We ran rev-vdW-DF2 on the loss of one H atom from adsorbed CH₃CNCH₃ to the Al/Ir-terminated IrAl(110) surface, leaving CH₃CNCH₂* and H* (remark: a stray imaginary mode, so a lower structure may lie near) and found that its d(C–H) at the transition state for the bond being cleaved is 1.78 Å, its imaginary frequency of the transition state (magnitude, rigid slab) is 363 cm^-1, its Q_ads^TS (Bader, net) is -0.52 e and its change in forward activation energy on including zero-point energy is -0.17 eV.
We ran DFT (PBEsol) on tetragonal (P42/nmc) HfO₂ co-doped with 3.12 at.% Sc and 3.12 at.% Nb (cation basis) (relaxed lattice parameters and positions (zero stress), one Hf₃₀ScNbO₆₄ SQS, no configurational averaging) (remark: not checked against measurements) and found that its calculated band gap Eg (counting any defect levels) is 3.42 eV.
When RuCl(CO)₃ → Ru(CO)₃ + Cl (gas phase) is calculated with B2GP-PLYP-D3(BJ)//ωB97X-D3(BJ) (remark: not checked against measurements), the bond strength (BDE, 0 K) is 3.23 eV.
We ran CCSD(T)//PBE0-D3(BJ) on the gas-phase reaction MoF6 + H2 → MoHF5 + HF (remark: not checked against measurements) and found that its enthalpy of reaction at 298 K is 98.5 kJ mol⁻¹.
When W incorporated on the Ce sublattice in fluorite ceria (growth conditions chosen to minimise the dopant's formation energy, chemical potentials of -0.29 eV (W) and -4.6 eV (Ce) referenced to the elements) is calculated with r2SCAN with HSE06 band edges (remark: not checked against measurements), the E_form at the VBM (q = +2) is -4.60 eV and the midgap formation energy is -0.97 eV.
We ran PBE0-D3(BJ)/SMD//B3LYP-D4 with no outer waters on the aqueous conversion of [In(C7H6N2)(OH)(H2O)4]²⁺ (octahedral, singlet, ligand bound by 1 ring N, protonated at ring N) to [In(C7H6N2)(OH)(H2O)3]²⁺ (trigonal bipyramidal, singlet, ligand bound by 1 ring N, protonated at ring N) (balanced by liquid water; ligand, in any protonation state: benzimidazole) (remark: not checked against measurements) and found that its ΔG° at 25 °C is 13.8 kJ mol⁻¹.
We ran DD-PBE0 on O interstitial in an amorphous Ga-Zn mixed oxide (Ga:Zn = 1:2 by moles of metal) (site hosting a peroxide anion at net defect charge 0, cation–O distances 1.90 Å (Ga) and 2.08 Å (Zn) for one atom, 1.92 and 1.98 Å (both Zn) for the other) (remark: a learned potential made the glass; not checked against measurements, and a related check on crystals missed; a single hole may be bound too weakly; one site in one model; a lower form of another sort isn't counted) and found that its effective two-electron correlation energy (U_eff) is -1.17 eV.
When the gas-phase reaction Ag(thd) → Ag + thd (thd: 2,2,6,6-tetramethyl-3,5-heptanedionato) is calculated with PBE0-D3(BJ), the Ag-L bond length in the reactant (L = leaving ligand, bound through O) is 2.169 Å, the total bond order to the leaving ligand (Wiberg-Mayer analysis) is 0.49, the q_Bader(leaving ligand) in the reactant is -0.71 e and the De to unrelaxed fragments is 278 kJ mol⁻¹.
We ran HSE06 (partly with r2SCAN force constants) + T-matrix and Boltzmann transport on a substitutional Cl dopant in diamond (carbon) (net charge +1 per defect, number density 1 x 10^20/cm^3, scattering by free charge carriers excluded) (remark: the same calculation in r2SCAN missed its lab check on dopants that give free carriers; from a small supercell, whose images affect the defect strongly) and found that its average phonon-defect scattering rate at 4 THz due to force-constant changes only is 1.5 ns⁻¹, its average phonon-defect scattering rate at 6 THz due to force-constant changes only is 10 ns⁻¹, its average phonon-defect scattering rate at 8 THz due to force-constant changes only is 49 ns⁻¹, its average phonon-defect scattering rate at 12 THz due to force-constant changes only is 300 ns⁻¹, its average phonon-defect scattering rate at 16 THz due to force-constant changes only is 170 ns⁻¹ and its average phonon-defect scattering rate at 24 THz due to force-constant changes only is 110 ns⁻¹.
We ran HSE06-D3(BJ)//r2SCAN+rVV10 with a ωB97M-V cluster correction on the etch step (*CH2)SiF2(CH3) + H2O(g) → *CH3 + SiF2(CH3)(OH)(g) (H2O breaking the last Si-C back bond) on α-cristobalite SiO₂(101) slab terminated by 4.9 single Si–OH groups per nm² of surface (lateral cell size: 1.63 nm²) (remark: not checked against measurements) and found that its reactant adsorption energy (negative if bound) is -0.70 eV, its ΔE (separated reactants → separated products) is -0.64 eV, its reaction energy from separated reactants to adsorbed products is -1.08 eV and its desorption energy E_des of the volatile product is 0.44 eV.
We ran DFT-LDA on rutile-structured TiO₂ with 2 scandium substituted for titanium and 1 missing oxygen atom per 8 formula units (pseudomorphic (110) film on MoO₂, lowest-energy arrangement identified, monoclinic Cm, parent rutile axes, a ≤ b) (remark: the same calculation in r2SCAN+rVV10 missed its lab check; for one orientation of the dopants; r2SCAN+rVV10 missed a lab check of how strain shifts anatase's soft mode; undoped rutile TiO2 comes out much too soft) and found that its wavenumber of the soft transverse optical phonon polarised along a is 171 cm^-1, its polar soft-mode frequency ωSM along b is 171 cm^-1, its soft-mode frequency along the c axis is 353 cm^-1, its proportion of the ionic dielectric response along a arising from the soft phonon is 0.39, its fractional soft-mode contribution to ε_ion along b is 0.41 and its soft-mode fraction of the ionic dielectric tensor component ε_ion,cc is 0.53.
When Al,Ta co-doped antipolar orthorhombic Pbca HfO₂ with 6.25% Al and 6.25% Ta on the cation sites (relaxed lattice parameters and positions (zero stress), one Hf₂₈Al₂Ta₂O₆₄ SQS, no configurational averaging) is calculated with r2SCAN meta-GGA (remark: not checked against measurements), the ΔE vs. Pca2_1 is 6.1 meV per formula unit.
We ran PBE0-D3(BJ)//ωB97X-D3(BJ) on dissociative ionization of gaseous Mo(O₂CH)₂ to Mo(O₂CH)⁺ + O₂CH + 2e⁻ by electron impact (remark: not checked against measurements) and found that its thermodynamic threshold (T = 0 K) is 12.04 eV.
We ran ωB97M-V//ωB97X-D3(BJ) on gaseous ZrI4 (name: zirconium tetraiodide) and found that its I(5p) character of the hole left by vertical ionisation is 100 % and its r.m.s. radius of the orbital that loses an electron on vertical ionisation is 2.8 Å.
When an In atom (bonded to 7 O; 3.67 Å from the defect) at an O vacancy holding one H (charge -1; as H on metal; the missing O was bonded to 1 In, 1 Ga and 1 Zn; nearest metals Zn at 1.6 Å, In at 2.0 Å, Ga at 2.5 Å, Zn at 3.1 Å and Zn at 3.5 Å) in a-InGaZnO₄ cooled at a rate of 270 × 10¹² K/s is calculated with r2SCAN meta-GGA (remark: not checked against measurements; a learned potential made the glass; it may ionize in a larger cell; metals trap two of the electrons, and in HSE06 such forms are almost never as stable as charge +1; includes a lasting rearrangement of the glass; without the cell's charged background, about 0.2 eV higher per unit of positive charge; with the core hole its sign may differ), the In 1s binding energy shift without final-state effects, relative to the In average in the defect-free film is 0.02 eV and the initial-state ΔBE(In 1s) vs. the same atom without the defect is 0.17 eV.
We ran LAK on r2SCAN geometries on a Zn atom (neighbours O at 1.94, 1.97, 2.00 and 2.14 Å; H at 1.97 Å; nearest metal Zn at 2.86 Å; 1.97 Å from the defect) at interstitial H (charge 0; as H on metal; nearest metals Zn at 1.8 Å, Zn at 2.0 Å, In at 2.2 Å, Zn at 3.1 Å and Zn at 3.1 Å) in amorphous ternary oxide containing indium and zinc in a mole ratio of 1 to 2 (remark: a learned potential made the glass; the structure isn't a minimum in HSE06; this form is never the stable one in HSE06) and found that its s-like net spin within the atom's PAW radius is -0.007 electrons, its on-site p spin magnetisation within the PAW radius is -0.006 electrons and its d contribution to the atomic spin moment inside the PAW sphere is 0.028 electrons.